PBE gives the Al3Co (111) surface [Pm-3m] (8.6 Å thin film) a density of states within about 0.2 eV of the Fermi level of 0.545 states/eV per atom. LDA predicts that TiGeSi [Imm2] has a density of states within about 0.2 eV of the Fermi level of 0.536 states/eV per atom and a mean Fermi velocity of 5.543 10⁵ m/s. r2SCAN predicts that the TaTiAl8 (110) surface [P2/m] (7.6 Å thin film) has a density of states within about 0.2 eV of the Fermi level of 0.513 states/eV per atom. PBEsol gives the CaC2-type LuC2 (100) surface (7.0 Å thin film) a density of states within about 0.2 eV of the Fermi level of 0.264 states/eV per atom. vdW-DF-cx gives HfSeTe [P3m1] a density of states within about 0.2 eV of the Fermi level of 0.200 states/eV per atom and a mean Fermi velocity of 4.108 10⁵ m/s. PBEsol predicts that the IrTe2 (100) surface [C2/m] (10.0 Å thin film) has a density of states within about 0.2 eV of the Fermi level of 0.467 states/eV per atom. PBE+D3(BJ) gives NiSe [P4/nmm] a density of states within about 0.2 eV of the Fermi level of 1.055 states/eV per atom and a mean Fermi velocity of 3.142 10⁵ m/s. PBE gives the Nb2C (10-10) surface [P-3m1] (5.4 Å thin film) a density of states within about 0.2 eV of the Fermi level of 1.041 states/eV per atom. PBE predicts that the (001) surface of FeB-type TiSi [Pnma] (9.9 Å film) has a density of states within about 0.2 eV of the Fermi level of 0.856 states/eV per atom. PBEsol predicts that the (010) surface of CrTaN2 [Cm] (6.2 Å film) (remark: not the ground state) has a density of states within about 0.2 eV of the Fermi level of 0.567 states/eV per atom, a spin polarisation near the Fermi level of -7.22 % and a largest spin moment on one atom of 1.697 μB. r2SCAN+rVV10 gives a two-dimensional crystal of TaSnS3Se [Pm] (1-layer) a density of states within about 0.2 eV of the Fermi level of 0.387 states/eV per atom. PBE predicts that the (11-20) surface of δ′-NbN [P63/mmc] (9.0 Å film) has a density of states within about 0.2 eV of the Fermi level of 0.412 states/eV per atom. r2SCAN predicts that the β-MoB (001) surface (4.6 Å thin film) has a density of states within about 0.2 eV of the Fermi level of 0.725 states/eV per atom. PBE gives BaHgPb [C2/m] (remark: doubtful) a density of states within about 0.2 eV of the Fermi level of 0.240 states/eV per atom. optB86b-vdW predicts that the PdNiGe2 (010) surface [Pmn21] (16.7 Å thin film) has a density of states within about 0.2 eV of the Fermi level of 0.416 states/eV per atom. LDA predicts that the (010) surface of Hf3ZrN4 [C2/m] (4.8 Å film) has a density of states within about 0.2 eV of the Fermi level of 0.669 states/eV per atom. PBE predicts that the LiFeP (100) surface [P4/nmm] (5.5 Å thin film) (remark: doubtful) has a density of states within about 0.2 eV of the Fermi level of 0.916 states/eV per atom. PBE gives the (010) surface of PdNiGeSi [P21/m] (6.9 Å film) a density of states within about 0.2 eV of the Fermi level of 0.406 states/eV per atom. LDA predicts that hcp Ag [P63/mmc] has a density of states within about 0.2 eV of the Fermi level of 0.294 states/eV per atom and a mean Fermi velocity of 13.13 10⁵ m/s. PBEsol predicts that orthorhombic NiGe has a density of states within about 0.2 eV of the Fermi level of 0.275 states/eV per atom. PBE gives the D03 Fe3Si (110) surface (4.0 Å thin film) a density of states within about 0.2 eV of the Fermi level of 1.082 states/eV per atom, a spin polarisation near the Fermi level of -55.86 % and a largest spin moment on one atom of 2.682 μB. PBEsol gives the orthorhombic Cu2GeSe3 (010) surface (5.9 Å thin film) (remark: doubtful) a density of states within about 0.2 eV of the Fermi level of 0.243 states/eV per atom. PBE+D3(BJ) gives the PbGe (110) surface [F-43m] (11.4 Å thin film) (remark: doubtful) a density of states within about 0.2 eV of the Fermi level of 0.234 states/eV per atom. AM05 predicts that the NiRu (101) surface [P4/mmm] (10.5 Å thin film) has a density of states within about 0.2 eV of the Fermi level of 1.489 states/eV per atom. PBEsol gives the ZrTi2N3 (10-10) surface [P-3m1] (10.6 Å thin film) a density of states within about 0.2 eV of the Fermi level of 0.470 states/eV per atom. PBEsol predicts that FeNbO4 [Cmmm] (remark: not the ground state; doubtful) has a density of states within about 0.2 eV of the Fermi level of 0.282 states/eV per atom and a spin polarisation near the Fermi level of -27.42 %. PBEsol predicts that theta-Al2Cu has a density of states within about 0.2 eV of the Fermi level of 0.337 states/eV per atom. PBE+D3(BJ) gives a two-dimensional crystal of PtTe [R-3m] (number of layers: 2) a density of states within about 0.2 eV of the Fermi level of 0.463 states/eV per atom. PBE gives the (10-10) surface of CoNiTe4 [P-3m1] (6.6 Å film) a density of states within about 0.2 eV of the Fermi level of 0.809 states/eV per atom. PBEsol gives CoNi2Al3 [P-3m1] a density of states within about 0.2 eV of the Fermi level of 0.643 states/eV per atom. PBE gives the Ir2Co3 (001) surface [Immm] (12.9 Å thin film) a density of states within about 0.2 eV of the Fermi level of 1.465 states/eV per atom, a spin polarisation near the Fermi level of -27.87 % and a largest spin moment on one atom of 1.722 μB. LDA gives a two-dimensional crystal of GeGaSbTe4 [R3m] (number of layers: 2) a density of states within about 0.2 eV of the Fermi level of 0.414 states/eV per atom.